Computed values

Calculations on an In atom (bonded to 5 O; 3.66 Å from the defect) at an O vacancy holding one H (charge +1; as H on metal; the missing O was bonded to 1 In, 2 Ga and 1 Zn; nearest metals Ga at 1.8 Å, Zn at 2.1 Å, In at 2.3 Å, Ga at 2.3 Å and Ga at 3.4 Å) in amorphous form of InGaZnO4 with DFT (r2SCAN) (remark: such values missed their lab check, which had only other elements; a learned potential made the glass) yield a ¹¹⁵In nuclear quadrupole coupling constant (C_Q) of -154 MHz and an electric field gradient asymmetry parameter of 0.77.

Calculations on an In atom (bonded to 6 O at 2.06 to 2.35 Å) in amorphous In-Zn-O with In:Zn = 5:1 (defect-free, quenched sample 1) with LAK on r2SCAN geometries (remark: such values missed their lab check, which had only other elements; a learned potential made the glass) yield a ¹¹⁵In nuclear quadrupole coupling constant (C_Q) of 158 MHz.